First-principles data

In-Ga-O in the amorphous phase (In:Ga at. ratio 1:2), O atom (bonded to 1 In and 2 Ga; 3.84 Å from the defect) at an O vacancy holding one H (charge -1; as H on metal; the missing O was bonded to 1 In and 2 Ga; nearest metals Ga at 1.5 Å, In at 1.6 Å, Ga at 2.3 Å, Ga at 3.3 Å and In at 3.4 Å) | HSE06 on r2SCAN geometries (remark: such values missed their lab check; a learned potential made the glass; metals trap two of the electrons, and in HSE06 such forms are almost never as stable as charge +1) | ¹⁷O C_Q: 6.58 MHz
Ga-Zn-O in the amorphous phase (Ga:Zn at. ratio 5:1), O atom (bonded to 3 Ga; 2.94 Å from the defect) at an O vacancy with one H 2.2 Å away (charge -1; as H on metal; the missing O was bonded to 2 Ga and 1 Zn; the metals nearest to the vacant site are Ga at 1.4 Å, Ga at 1.6 Å, Zn at 2.4 Å, Ga at 2.7 Å and Zn at 3.1 Å) | HSE06 on r2SCAN geometries (remark: such values missed their lab check; a learned potential made the glass; metals trap two of the electrons) | ¹⁷O C_Q: 5.98 MHz
In-Zn-O in the amorphous phase (In:Zn at. ratio 1:2), O atom (bonded to 1 In and 3 Zn; 2.41 Å from the defect) at an O vacancy holding two H (charge 0; as two H on metals; the missing O was bonded to 1 In and 3 Zn; nearest metals Zn at 1.8 Å, In at 1.8 Å, Zn at 2.2 Å, Zn at 2.7 Å and In at 3.2 Å) | LAK on r2SCAN geometries (remark: such values missed their lab check; a learned potential made the glass) | ¹⁷O C_Q: -1.88 MHz
amorphous 1:4:1 indium-gallium-zinc oxide, O atom (bonded to 2 Ga and 1 Zn; 3.98 Å from the defect) at an O vacancy (charge 0; the missing O was bonded to 1 In and 2 Ga; nearest metals Ga at 1.3 Å, In at 1.9 Å, Ga at 2.0 Å, Zn at 3.3 Å and Ga at 3.4 Å) | r2SCAN meta-GGA (remark: such values missed their lab check; a learned potential made the glass) | ¹⁷O C_Q: 5.60 MHz | quadrupolar asymmetry parameter ηQ: 0.73
Ga-Zn-O in the amorphous phase (Ga:Zn at. ratio 1:1), O atom (bonded to 1 Ga and 2 Zn; 3.34 Å from the defect) at an O vacancy (charge +2; the missing O was bonded to 4 Zn; nearest metals Zn at 2.3 Å, Zn at 2.5 Å, Zn at 2.7 Å, Zn at 2.7 Å and Ga at 3.3 Å) | r2SCAN meta-GGA (remark: such values missed their lab check; a learned potential made the glass) | ¹⁷O C_Q: 5.53 MHz | quadrupolar asymmetry parameter ηQ: 0.82
amorphous InGaZnO4 with a low mass density of 5.24 g cm⁻³, O atom (bonded to 2 In and 1 Zn; 3.53 Å from the defect) at an O vacancy with one H 2.6 Å away (charge -1; as H on metal; the missing O was bonded to 2 In and 2 Zn; the metals nearest to the vacant site are In at 1.6 Å, In at 2.0 Å, Zn at 2.2 Å, Zn at 2.3 Å and Ga at 3.4 Å) | r2SCAN meta-GGA (remark: such values missed their lab check; a learned potential made the glass; metals trap two of the electrons, and in HSE06 such forms are almost never as stable as charge +1) | ¹⁷O C_Q: 5.27 MHz | quadrupolar asymmetry parameter ηQ: 0.59
In-Ga-O in the amorphous phase (In:Ga at. ratio 1:5), O atom (bonded to 3 Ga at 1.87 to 1.88 Å), quenched sample no. 3, free of defects | HSE06 on r2SCAN geometries (remark: such values missed their lab check; a learned potential made the glass) | ¹⁷O C_Q: 6.30 MHz
Ga-Zn-O in the amorphous phase (Ga:Zn at. ratio 2:1), O atom (bonded to 2 Ga and 1 Zn; 3.46 Å from the defect) at an O vacancy holding one H (charge -1; as H on metal; the missing O was bonded to 2 Ga and 1 Zn; nearest metals Ga at 1.4 Å, Zn at 1.8 Å, Ga at 2.2 Å, Ga at 3.1 Å and Ga at 3.2 Å) | r2SCAN meta-GGA (remark: such values missed their lab check; a learned potential made the glass; metals trap two of the electrons) | ¹⁷O C_Q: 4.92 MHz | quadrupolar asymmetry parameter ηQ: 0.71